According to r²SCAN, AgCu (Pm-3m) has an average volume per atom of 14.4 A^3/atom.

According to r²SCAN, MoCo3N4 (P-43m) has an average volume per atom of 10.8 A^3/atom.

At the PBEsol level, Sn2InV9 (P-3c1) shows an average volume per atom of 14.7 A^3/atom.

According to r2SCAN+rVV10, MoNbZrS5 (Cm) has an average volume per atom of 18.7 A^3/atom.

According to r2SCAN+rVV10, Ni3Si2Te2 (R-3m) (no spin) has an average volume per atom of 16.0 A^3/atom.

According to r²SCAN, Pd4Ni2Te (P4/mmm) has an average volume per atom of 15.9 A^3/atom.

According to PBEsol, Cu3Co2Y (Cmmm) has an average volume per atom of 13.7 A^3/atom.

According to r2SCAN+rVV10, In2PtTe5 (Pmma) has an average volume per atom of 32.6 A^3/atom.

At the r2SCAN+U level, MnFe6P8O32 (P1) shows an average volume per atom of 11.6 A^3/atom.

According to r2SCAN+rVV10, MoHf2O7 (P21/m) has an average volume per atom of 15.3 A^3/atom.

According to r²SCAN, TaGd2O5 (P-1) has an average volume per atom of 13.7 A^3/atom.

According to r²SCAN, Al3HfSi (Pmma) has an average volume per atom of 16.2 A^3/atom.